Calculated properties

With r2SCAN meta-GGA, we obtain for tetragonal CeIr₂Si₂ (P4/nmm) a per-atom electron population of the occupied Ce(5d) states of 2.4, a Ce 5d-band center vs. EF (occupied states) of -3.00 eV, a per-atom electron population of the occupied Ce(4f) states of 1.1, a Ce 4f-band center vs. EF (occupied states) of -0.66 eV, a per-atom electron population of the occupied Ir(5d) states of 8.0 and an Ir 5d-band center vs. EF (occupied states) of -3.45 eV.
With r2SCAN meta-GGA, we obtain for orthorhombic Zr₆Co₂Zn (Immm) a saturation magnetization of 0.009 T and a spin polarisation at the Fermi level of 7 %.
With r2SCAN meta-GGA, we obtain for monoclinic ZrTaNb₄ (C2/m) a per-atom electron population of the occupied Zr(4d) states of 3.1, a Zr 4d-band center vs. EF (occupied states) of -1.53 eV, a per-atom electron population of the occupied Ta(5d) states of 3.9, a Ta 5d-band center vs. EF (occupied states) of -1.65 eV, a per-atom electron population of the occupied Nb(4d) states of 4.3 and a Nb 4d-band center vs. EF (occupied states) of -1.61 eV.
Calculations on rhombohedral LaRhSi₂ (R-3m) with r2SCAN meta-GGA yield a plasma frequency ωp of 3.78 eV, an RMS Fermi velocity of 5.13 ×10⁵ m/s, a ρλ of 19.2 ×10⁻¹⁶ Ω m², a minimum unscreened plasma frequency of 2.79 eV, a max. plasma freq. of 4.18 eV and a product of bulk resistivity and mean free path (ρ0λ) along the optimal axis of 16.2 ×10⁻¹⁶ Ω m².
With r2SCAN meta-GGA, we obtain for monoclinic La₃Au₃Zn₈ (C2/m) a nearest-neighbour Zn–Zn distance of 2.58 Å, a nearest-neighbour Au–Zn distance of 2.65 Å and a nearest-neighbour La–Zn distance of 3.11 Å.
Calculations on cubic ZrPtAuIn (F-43m) with r2SCAN meta-GGA yield a nearest-neighbour Pt–In distance of 2.90 Å and a nearest-neighbour Zr–Au distance of 2.90 Å.
With r2SCAN meta-GGA, we obtain for PdP3 (Im-3) an avg. Bader vol. (Pd) of 16.7 Å3 and an avg. Bader vol. (P) of 17.0 Å3.
Calculations on PdAs4 (P21/c) with HSE06 hybrid DFT yield a calculated energy gap of 0.00 eV.
Calculations on tetragonal Pt₆AlGe (I-42m) with r2SCAN meta-GGA yield an optical dielectric constant (real part, 633 nm) of 5.9 and an ε2 at 633 nm of 30.
Calculations on hexagonal FrNiBr₃ (P6₃/mmc) with r2SCAN+U+rVV10 yield a principal EFG component Vzz at the Fr site of 9.32 ×10²¹ V/m², a ηQ(Fr) of 0.00, a principal EFG component Vzz at the Ni site of 0.25 ×10²¹ V/m², a ηQ(Ni) of 0.02, a Ni quadrupolar coupling constant CQ (absolute value) of 0.970 MHz and a highest Ni NQR frequency of 0.485 MHz.
With r2SCAN meta-GGA, we obtain for hexagonal Na₂AuSn₃ (P6₃/mmc) an unscreened free-electron (Drude) plasma energy of 1.99 eV, a smallest principal value of unscreened ħω_p of 1.82 eV, a lowest plasmon energy of 11.88 eV, a solar absorptance αs (opaque) of 47 %, a light transmittance τv of a 10 nm layer of 13 % and a hyperbolic window width of 0.00 eV.
Calculations on tetragonal La₂Co₄GaGe₃ (P-4m2) with r2SCAN meta-GGA yield a Ge 4p PDOS at EF (states/eV/Ge atom) of 0.31.
With r2SCAN meta-GGA, we obtain for gadolinium zirconate pyrochlore a C11 of 310 GPa, a C12 of 110 GPa and a C44 of 92.1 GPa.
With r2SCAN meta-GGA, we obtain for trigonal Y₃Zn₂Al (P-3m1) a G of 42.2 GPa, an E-modulus of 104 GPa, a Poisson ratio of 0.24, a D_calc of 5.11 g/cm3, a hydrostatic bulk modulus of 66.0 GPa and a universal anisotropy index A^U of 0.95.
With r2SCAN meta-GGA, we obtain for tetragonal Ti₄MnCo₅ (P4/mmm) an avg. Bader vol. (Ti) of 9.7 Å3, an avg. Bader vol. (Mn) of 11.8 Å3 and an avg. Bader vol. (Co) of 16.0 Å3.
Calculations on Ti3Pd5 (P4/mmm) with r2SCAN meta-GGA (remark: metallic, and in good metals electrons carry most of the heat) yield a Pugh's ratio B/G of 3.65, a vl of 5.14 km s⁻¹, a transverse elastic wave velocity vt of 2.30 km s⁻¹, a mean sound velocity vm of 2.60 km s⁻¹, a Debye temperature θD of 311 K and a glass limit of κ_lat of 0.88 W m⁻¹ K⁻¹.
Calculations on orthorhombic YAgSe₂ (P2₁2₁2₁) with r2SCAN meta-GGA yield a per-atom electron population of the occupied Ag(4d) states of 9.8, a normalized first moment of the occupied Ag 4d projected density of states about the VBM of -3.56 eV, a per-atom electron population of the occupied Y(4d) states of 1.8, a per-atom electron population of the occupied Se(4p) states of 4.8 and a normalized first moment of the occupied Se 4p projected density of states about the VBM of -2.66 eV.
With r2SCAN meta-GGA, we obtain for rhombohedral Cs₂HfTe₃O₁₂ (R-3m) a principal EFG component Vzz at the Cs site of -1.28 ×10²¹ V/m², a ηQ(Cs) of 0.00, a Cs quadrupolar coupling constant CQ (absolute value) of 0.106 MHz, a highest Cs NQR frequency of 0.023 MHz, a principal EFG component Vzz at the Hf site of -13.7 ×10²¹ V/m² and a ηQ(Hf) of 0.00.
Calculations on monoclinic SrWON₂ (P2₁/c) with r2SCAN meta-GGA yield an avg. Bader vol. (Sr) of 15.6 Å3, an avg. Bader vol. (W) of 9.7 Å3, an avg. Bader vol. (O) of 12.4 Å3 and an avg. Bader vol. (N) of 13.4 Å3.
With r2SCAN + SOC, we obtain for rhombohedral Hf₃CrCo₈ (R3m) an orbital magnetic moment of chromium with spins along c of -0.035 μ_B and a mL(Cr) with spins along the a direction of -0.034 μ_B.
Calculations on tetragonal Sr₂VMoO₆ (I4/mmm) with r2SCAN+U yield a band gap pressure coefficient of -32.4 meV/GPa, a calculated band-gap deformation potential dE_g/d ln V of 5.38 eV, a logarithmic volume derivative of the magnetic moment of 0.23 and a hydrostatic bulk modulus of 166 GPa.
With r2SCAN+rVV10, we obtain for orthorhombic Ca₂AgPaS₅ (Cmc2₁) a formation energy from the elements of -1.76 eV atom⁻¹.
Calculations on hexagonal Y₃Pd₂In₄ (P-6) with r2SCAN meta-GGA yield a reflectivity at 450 nm of 49 %, a reflectivity at 550 nm of 55 %, a reflectivity at 633 nm of 52 % and a reflectivity at 650 nm of 52 %.
Calculations on triclinic CuFeICl₃ (P1) with r2SCAN+U+rVV10 yield a nearest-neighbour Fe–Cl distance of 2.23 Å, a nearest-neighbour Cu–Cl distance of 2.29 Å and a nearest-neighbour Cu–I distance of 2.55 Å.
Calculations on PbNp2Br8 (C2/m) with r2SCAN+rVV10 yield a volume per atom of 32.0 Å³ per atom.
With r2SCAN meta-GGA, we obtain for orthorhombic Sc₂Rh₃Al (Cmmm) a spectral position of the reflectivity minimum of 410 nm and a reflectance R(λ_dip) of 33 %.
Calculations on HfNiZn11 (C2/m) with r2SCAN meta-GGA yield a C46 of -0.8 GPa.
With r2SCAN meta-GGA, we obtain for LaIrCuZn (R3m) a G of 30.5 GPa, an E-modulus of 82.4 GPa, a Poisson ratio of 0.35, a D_calc of 9.62 g/cm3, a hydrostatic bulk modulus of 90.9 GPa and a universal anisotropy index A^U of 0.33.
Calculations on hexagonal SrC₁₈ (P-62m) with r2SCAN+rVV10 yield an avg. Bader vol. (Sr) of 26.8 Å3 and an avg. Bader vol. (C) of 8.8 Å3.
Calculations on trigonal SrGaNpO₆ (P-31c) with r2SCAN meta-GGA yield a Ga quadrupolar coupling constant CQ (absolute value) of 0.427 MHz, a highest Ga NQR frequency of 0.213 MHz, a principal EFG component Vzz at the Np site of 15.2 ×10²¹ V/m², a ηQ(Np) of 0.00, a principal EFG component Vzz at the O site of -2.91 ×10²¹ V/m² and a ηQ(O) of 0.88.
With r2SCAN meta-GGA, we obtain for tetragonal ScPd₂Pt₅ (I4/mmm) a G of 76.4 GPa, an E-modulus of 205 GPa, a Poisson ratio of 0.34, a D_calc of 16.6 g/cm3, a hydrostatic bulk modulus of 218 GPa and a universal anisotropy index A^U of 0.41.
Calculations on orthorhombic Rh₅Pt₆Zn (Immm) with r2SCAN meta-GGA yield a D(EF) with spin-orbit interaction of 1.26 per eV per atom and an atomisation energy per atom including spin-orbit effects of 5.01 eV atom⁻¹.